Task: estimate the DFT (r2SCAN) result for Ge2AsP (space group Amm2) (3 + 3 superlattice).
Answer: mean As–neighbor distance (5 nearest neighbors) 2.601 Å